DFT results

Calculations on FeTiSr$_{2}$O$_{6}$ [Fm-3m, cubic] (+3% uniaxial strain along [110], other dimensions held) with SCAN (remark: doubtful: the run may have ended in a false, metastable or unconverged electronic or spin state) yield a net magnetic moment μ of 0.27 μB/atom. With DFT-PBEsol, we obtain for a sheet of Cr3Se4 (+1% uniaxial strain along a shortest lattice vector) a net magnetic moment μ of 1.43 μB/atom. Calculations on SnAl$_{3}$ [Pm-3n, cubic] with DFT-PBEsol yield a volumetric mass density of 4.237 g/cc, an average distance from each atom to its closest neighbor of 2.774 Å, an a-axis lattice constant of 5.389 Å and a ⟨d⟩ from the Al site to its 14 NNs of 3.131 Å. Calculations on L10 NiCo [P4/mmm, tetragonal] with DFT-r2SCAN (remark: doubtful: it includes the strain energy of another functional's geometry) yield an E$_{f}$ of -0.02 eV per atom. With PET-OMat-S (machine-learned potential), we obtain for NiAgLa [P-6m2, hexagonal] an E$_{f}$ of -0.22 eV per atom. With rSCAN, we obtain for zinc-blende GaBi [F-43m] (at 2 GPa) (remark: doubtful: the cell may not be fully relaxed) an atomic volume of 31.0 A^3/atom. With DFT-PBEsol, we obtain for a sheet of NbSn3S8 a calculated energy gap of 0.00 eV. Calculations on Zr$_{2}$SrBaO$_{6}$ [P4/mmm, tetragonal] with DFT-PBE yield a volumetric mass density of 5.621 g/cc, an average distance from each atom to its closest neighbor of 2.267 Å, an a-axis lattice constant of 4.205 Å, a unit-cell parameter c of 8.410 Å and a ⟨d⟩ from the Zr site to its 6 NNs of 2.103 Å. With DFT-PBEsol, we obtain for Sn$_{3}$Pb$_{2}$BaO$_{9}$ [P4/mmm, tetragonal] (+3% uniaxial strain along [110]) an average electron effective mass of 0.21 mₑ. With revTPSS, we obtain for Cu$_{2}$Mg$_{3}$O$_{4}$Cl$_{2}$ [I4/mmm, tetragonal] (at 12 GPa) a density of states within about 0.4 eV of the Fermi energy of 0.141 states/eV per atom. With HSE06@PBE, we obtain for SnGeSi$_{2}$O$_{8}$ [Cmm2, orthorhombic] (+2.4% uniaxial strain along [100]) a calculated smallest direct gap of 4.213 eV. With PW91, we obtain for MnFeB [Fmmm, orthorhombic] a calculated energy gap of 0.00 eV. With PBE+D3(BJ), we obtain for tungsten triselenide (WSe$_{3}$) [P-42$_{1}$m, tetragonal] (-0.8% biaxial strain in the (001) plane) a (001) out-of-plane strain of 0.310 %. With DFT-PBE, we obtain for CuCaOSe [Pmmm, orthorhombic] (remark: doubtful) a density of states within about 0.2 eV of the Fermi energy of 0.318 states/eV per atom. Calculations on germanium monosulfide (GeS) [R3m, rhombohedral] with DFT-PBEsol yield a volumetric mass density of 4.532 g/cc, an average distance from each atom to its closest neighbor of 2.563 Å, an a-axis lattice constant of 3.759 Å, a unit-cell parameter c of 9.407 Å and a ⟨d⟩ from the S site to its 6 NNs of 2.682 Å. In experiments on GeS (amorphous), the density is 3.31 g/cm³. With rev-vdW-DF2, we obtain for CrVS4 [P-6m2] (-1.5% biaxial strain in the (0001) plane) a net magnetic moment μ of 0.06 μB/atom.